Computed values

According to optB88-vdW, neutral V$_{\mathrm{Ca}}$ in Al$_{3}$PdCa$_{2}$ (space group R$\bar{3}$m, #166) (24-atom cell) has an electronic density of states near the Fermi level (within about 0.4 eV) of 0.488 states/eV per atom.

At the r²SCAN level, Ag substituting for Au in Au (space group Fm-3m) (3.7% Ag) shows a length of lattice vector a of 4.122 Å, an avg. dopant–NN distance (12 neighbors) of 2.907 Å and a change in cell volume per atom of -0.135 %.

At the HSE level, Pb$_{\mathrm{Tl}}$ in ZrTl$_{2}$Br$_{6}$ (space group R$\bar{3}$, #148) (1 in 8) shows a calculated widest gap in the density of states around E$_{F}$ of 3.303 eV, a calculated occupied-unoccupied gap of 0.000 eV, a total spin moment per cell of 1 Bohr magnetons and a max. atomic spin moment m$_{s}$ of 0.177 Bohr magnetons.

According to r²SCAN, the ZnHgTe$_{2}$ (100) surface (space group Pmn2$_{1}$, #31) (4.4 Å film) has an electron affinity χ of 3.5 eV.

According to LDA, PdYBC (space group P4/nmm, #129) has an electronic density of states near the Fermi level (within about 0.4 eV) of 0.222 states/eV per atom.

According to r²SCAN+rVV10, B2 AlRh has an electronic density of states near the Fermi level (within about 0.4 eV) of 0.302 states/eV per atom.

According to r²SCAN, CaFeO2Cl (space group C2/m) (remark: not the ground state) has a max. atomic spin moment m$_{s}$ of 3.925 Bohr magnetons.

According to r²SCAN, neutral Sc$_{\mathrm{i}}$ in Sc$_{8}$N$_{5}$ (space group R$\bar{3}$m, #166) (52-atom cell) has an electronic density of states near the Fermi level (within about 0.4 eV) of 0.403 states/eV per atom.